Simulation summary

Cd2SeS (space group P-4m2), Li on Cd's site by HSE (remark: further charges may be stable) => transition level above valence band (+1/-1) 0.22 eV, transition level below conduction band (+1/-1) 1.54 eV
ScAg4 (space group I4/m), (101) surface, ending in Ag over Ag and Sc by r²SCAN => tensile surface stress averaged over directions 0.8 N/m
orthorhombic CuSScSe₂Sr (space group Cmcm, No. 63), vacant Sr site by r²SCAN with HSE06 band edges (remark: further charges may be stable) => unpaired electrons (charge -1) 1, unpaired electrons (charge -2) 0.00
monoclinic AlNbO₄, small electron polaron by r²SCAN => trapping energy 0.42 eV, level below conduction band 1.25 eV, distortion energy 0.83 eV, hopping barrier 0.12 eV
trigonal B₂F₂O₃Sn (space group P31m, No. 157), In-for-Sn substitution by HSE => transition level above valence band (+1/0) 1.21 eV, transition level below conduction band (+1/0) 4.60 eV, transition level above valence band (0/-1) 2.61 eV, transition level below conduction band (0/-1) 3.20 eV
orthorhombic MgO₄S (space group Cmcm, No. 63), H at an interstitial site, in the growth that favours it most by r²SCAN with HSE06 band edges => formation energy with Fermi level in mid gap 1.96 eV
LaV0.5As0.5O4 (space group P21/c), random alloy by HSE => calculated band gap with spin-orbit coupling 5.28 eV
BiI3 (space group P-31m), Sn on Bi's site by r²SCAN+rVV10 with HSE06 band edges => transition level above valence band (0/-1) 1.38 eV, transition level below conduction band (0/-1) 1.50 eV
columbite-type O₆V₂Zn, native vanadium interstitial by r²SCAN with HSE06 band edges (remark: further charges may be stable) => emission width at 300 K (hole capture at charge +4) 0.54 eV
monoclinic In₂STe₂ (space group C2/m, No. 12) by r²SCAN+rVV10 => layer thickness between outermost nuclei 4.79 Å, layer spacing in the crystal 6.77 Å, shortest contact between layers 3.16 Å
scheelite-type DyNbO₄, N-for-O substitution, in the growth that favours it most by r²SCAN with HSE06 band edges (remark: further charges may be stable) => formation energy with Fermi level in mid gap 1.83 eV
triclinic ordered Hf₀.₅Ti₀.₅O₂ (space group P1̄, No. 2), N-for-O substitution, site 2i at 0.22 0.08 0.88 by HSE (remark: further charges may be stable) => zero phonon line (electron capture at charge 0) 2.78 eV, relaxation energy (electron capture at charge 0) 1.27 eV, mean phonon energy (electron capture at charge 0) 61 meV, lower bound on the Huang Rhys factor (electron capture at charge 0) 20.8, classical barrier to nonradiative capture (electron capture at charge 0) 0.45 eV, emission peak if radiative (electron capture at charge 0) 1.51 eV
AsGa, C-for-As substitution paired with a Si-for-Ga substitution by HSE => binding energy (positive if they attract) (C_As(-1) + Si_Ga(+1) → C_As–Si_Ga(0)) 0.46 eV
Cs3Y(PO4)2 (space group P21), O vacancy, site 2a at 0.43 0.32 0.99, in the growth that favours it most by r²SCAN with HSE06 band edges (remark: further charges may be stable) => formation energy with Fermi level in mid gap 0.82 eV
zircon-type LuO₄V (100) surface (space group I4₁/amd, No. 141), outermost layer O, subsurface LuVO₂ by r²SCAN => outer atoms move out from slab middle (O) -0.06 Å
InP, Va_In-mediated Be_In diffusion, charge state -4 by HSE (remark: The guest and the vacancy have formal charges of one sign, so they may repel, and be kept together only by the definition) => migration barrier (in all three dimensions) 2.15 eV, top of the highest hop in which the guest moves 2.15 eV